HSE06 on r2SCAN geometries predicts that an O atom (bonded to 4 In; 2.67 Å from the defect) at interstitial H (charge +1; as a hydroxyl; nearest metals In at 2.5 Å, In at 2.6 Å, In at 2.8 Å, In at 2.9 Å and In at 2.9 Å) in a-InGaO (In:Ga = 3:1) (remark: such values missed their lab check; a learned potential made the glass) has a quadrupole coupling C_Q of ¹⁷O of 3.66 MHz.
LAK on r2SCAN geometries predicts that an O atom (bonded to 1 In and 2 Ga; 3.14 Å from the defect) at an O vacancy holding one H (charge -1; as H on metal; the missing O was bonded to 1 Ga and 2 Zn; nearest metals Zn at 1.6 Å, Ga at 1.7 Å, Zn at 2.1 Å, Zn at 2.8 Å and Zn at 3.7 Å) in underdense amorphous InGaZnO4 of density 5.24 g/cm³ (remark: such values missed their lab check; a learned potential made the glass; it may ionize in a larger cell; metals trap two of the electrons, and in HSE06 such forms are almost never as stable as charge +1) has a quadrupole coupling C_Q of ¹⁷O of 4.94 MHz.
r²SCAN predicts that an O atom (bonded to 1 In, 1 Ga and 2 Zn at 1.87 to 2.18 Å) in amorphous In-Ga-Zn-O (In:Ga:Zn = 2:1:3) (undefected host, quenched structure no. 1) (remark: such values missed their lab check; a learned potential made the glass) has a quadrupole coupling C_Q of ¹⁷O of 2.04 MHz and a field-gradient asymmetry η of 0.66.
HSE06 on r2SCAN geometries predicts that an O atom (bonded to 2 Ga and 1 Zn; 3.62 Å from the defect) at an O vacancy holding two H (charge +2; as one H on metal and a hydroxyl; the missing O was bonded to 2 Ga and 1 Zn; nearest metals Ga at 1.9 Å, Ga at 2.0 Å, Zn at 2.9 Å, Ga at 3.3 Å and Ga at 3.3 Å) in amorphous In-Ga-Zn-O (In:Ga:Zn = 1:3:2) (remark: such values missed their lab check; a learned potential made the glass) has a quadrupole coupling C_Q of ¹⁷O of 6.12 MHz.
r²SCAN gives an O atom (bonded to 1 In, 2 Ga and 1 Zn; 3.33 Å from the defect) at an O vacancy holding one H (charge -1; as H on metal; the missing O was bonded to 2 In, 1 Ga and 1 Zn; nearest metals Zn at 1.9 Å, In at 2.0 Å, In at 2.5 Å, Ga at 2.6 Å and Zn at 3.2 Å) in amorphous In-Ga-Zn-O (In:Ga:Zn = 2:1:2) (remark: such values missed their lab check; a learned potential made the glass; metals trap two of the electrons, and in HSE06 such forms are almost never as stable as charge +1) a quadrupole coupling C_Q of ¹⁷O of -3.56 MHz and a field-gradient asymmetry η of 0.51.
LAK on r2SCAN geometries gives an O atom (neighbours Ga at 1.87 Å (which has 4 O), Zn at 1.91 Å (3 O), Zn at 2.07 Å (4 O), Zn at 2.10 Å (4 O); 2.84 Å from the defect) at an O vacancy (charge +2; the missing O was bonded to 4 Zn; nearest metals Zn at 1.9 Å, Zn at 2.4 Å, Zn at 2.7 Å, Zn at 2.8 Å and Ga at 3.1 Å) in amorphous Ga-Zn oxide (Ga:Zn = 1:5) (remark: such values missed their lab check; a learned potential made the glass; includes a lasting rearrangement of the glass) a quadrupole coupling C_Q of ¹⁷O of 2.44 MHz and a field-gradient asymmetry η of 0.17.
LAK on r2SCAN geometries predicts that an O atom (bonded to 3 In and 1 Zn; 2.85 Å from the defect) at an O vacancy holding one H (charge +1; as H on metal; the missing O was bonded to 3 In and 1 Zn; nearest metals In at 1.9 Å, In at 2.2 Å, In at 2.3 Å, Ga at 3.5 Å and Zn at 3.5 Å) in amorphous In-Ga-Zn-O (In:Ga:Zn = 2:1:1) (remark: such values missed their lab check; a learned potential made the glass; includes a lasting rearrangement of the glass) has a quadrupole coupling C_Q of ¹⁷O of -2.40 MHz.
r²SCAN predicts that an O atom (bonded to 2 In and 1 Zn; 3.82 Å from the defect) at interstitial H (charge +1; as a hydroxyl; nearest metals Zn at 2.3 Å, In at 2.5 Å, Zn at 2.6 Å, In at 2.7 Å and Zn at 3.2 Å) in amorphous In-Ga-Zn oxide (In:Ga:Zn = 1:1:2) (remark: such values missed their lab check; a learned potential made the glass) has a quadrupole coupling C_Q of ¹⁷O of 5.89 MHz and a field-gradient asymmetry η of 0.08.
HSE06 on r2SCAN geometries predicts that an O atom (bonded to 1 In and 2 Ga at 1.86 to 2.24 Å) in amorphous In-Ga-Zn-O (In:Ga:Zn = 1:2:1) (undefected host, quenched structure no. 2) (remark: such values missed their lab check; a learned potential made the glass) has a quadrupole coupling C_Q of ¹⁷O of 4.87 MHz.
HSE06 on r2SCAN geometries predicts that an O atom (bonded to 3 In and 1 Zn; 2.96 Å from the defect) at interstitial H (charge -1; as H on metal; nearest metals Zn at 1.6 Å, In at 2.1 Å, In at 2.3 Å, Zn at 2.6 Å and Zn at 3.1 Å) in amorphous In-Zn oxide (In:Zn = 1:1) (remark: such values missed their lab check; a learned potential made the glass; usually not the lowest form at this charge; includes a lasting rearrangement of the glass) has a quadrupole coupling C_Q of ¹⁷O of 2.87 MHz.
r²SCAN predicts that an O atom (bonded to 1 In and 3 Zn; 3.35 Å from the defect) at an O vacancy (charge +2; the missing O was bonded to 4 Zn; nearest metals Zn at 1.9 Å, Zn at 2.3 Å, Zn at 2.3 Å, Zn at 2.6 Å and Zn at 3.1 Å) in a-InZnO (In:Zn = 1:5) (remark: such values missed their lab check; a learned potential made the glass) has a quadrupole coupling C_Q of ¹⁷O of 2.18 MHz and a field-gradient asymmetry η of 0.36.
HSE06 on r2SCAN geometries predicts that an O atom (bonded to 3 Ga; to 2 Ga without the defect; 3.43 Å from the defect) at an O vacancy (charge 0; the missing O was bonded to 3 Ga; nearest metals Ga at 1.3 Å, Ga at 1.7 Å, Ga at 2.4 Å, Ga at 3.3 Å and Ga at 3.7 Å) in amorphous Ga2O3 (remark: such values missed their lab check; a learned potential made the glass) has a quadrupole coupling C_Q of ¹⁷O of 5.11 MHz.
r²SCAN gives an O atom (bonded to 3 In and 1 Zn; 3.02 Å from the defect) at an O vacancy holding two H (charge +2; as one H on metal and a hydroxyl; the missing O was bonded to 2 In and 1 Zn; nearest metals In at 2.0 Å, In at 2.1 Å, Zn at 2.3 Å, In at 3.2 Å and Zn at 3.3 Å) in amorphous In-Ga-Zn-O (In:Ga:Zn = 5:1:3) (remark: such values missed their lab check; a learned potential made the glass) a quadrupole coupling C_Q of ¹⁷O of -1.36 MHz and a field-gradient asymmetry η of 0.77.
r²SCAN gives an O atom (bonded to 4 In; 3.46 Å from the defect) at an O vacancy (charge +2; the missing O was bonded to 3 In; nearest metals In at 2.1 Å, In at 2.2 Å, In at 2.6 Å, In at 2.7 Å and Zn at 3.6 Å) in amorphous In-Ga-Zn-O (In:Ga:Zn = 3:1:2) (remark: such values missed their lab check; a learned potential made the glass) a quadrupole coupling C_Q of ¹⁷O of 4.05 MHz and a field-gradient asymmetry η of 0.43.
r²SCAN gives an O atom (bonded to 2 Ga and 1 Zn at 1.82 to 1.98 Å) (the higher in coupling of 2 such) in a-GaZnO (Ga:Zn = 1:1) (undefected host, quenched structure no. 2) (remark: such values missed their lab check; a learned potential made the glass) a quadrupole coupling C_Q of ¹⁷O of 5.50 MHz and a field-gradient asymmetry η of 0.43.
HSE06 on r2SCAN geometries gives an O atom (bonded to 4 Ga at 1.91 to 2.16 Å) in a-GaZnO (Ga:Zn = 5:1) (undefected host, quenched structure no. 1) (remark: such values missed their lab check; a learned potential made the glass) a quadrupole coupling C_Q of ¹⁷O of -2.73 MHz.